First-principles data

| Formula | Space group | System | Functional | Remark | Result |
|---|---|---|---|---|---|
| ordered PtGe₀.₅Si₀.₅ | - | (100)-oriented film, about 7 Å thick (on the ordered crystal's own axes), with Sn for the outermost Ge | DFT (LDA) | - | DOS near EF (about ±0.2 eV) 0.372 states/eV per atom |
| palladium tantalum niobium selenide PdTaNbSe₆ | Cm | isolated sheet, 1 layer | DFT (LDA) | - | DOS near EF (about ±0.2 eV) 0.157 states/eV per atom |
| fcc Pd(111) surface | - | 6.7 Å film | WC | - | DOS near EF (about ±0.2 eV) 2.414 states/eV per atom |
| Pt-Cu compound PtCu₃ | C2/m | (010) facet, 5.4 Å film | DFT-PBEsol | doubtful | DOS near EF (about ±0.2 eV) 0.401 states/eV per atom |
| gadolinium antimonide GdSb | - | (001)-oriented film, about 9 Å thick | DFT-PBEsol | doubtful | DOS near EF (about ±0.2 eV) 0.170 states/eV per atom; degree of spin polarisation around EF 29.60 % |
| TiPdSi2 | P21/m | (010) surface, 3.5 Å film | DFT-PBEsol | - | DOS near EF (about ±0.2 eV) 0.788 states/eV per atom |
| chromium silicide CrSi₂ | I4/mmm | (110) facet, 4.3 Å film | DFT-PBEsol | doubtful | DOS near EF (about ±0.2 eV) 0.940 states/eV per atom |
| Co3Ni | P4/mmm | (110) surface, 5.2 Å film | DFT-PBEsol | - | DOS near EF (about ±0.2 eV) 1.477 states/eV per atom; degree of spin polarisation around EF -81.49 %; highest spin moment of any atom 1.844 μ_B |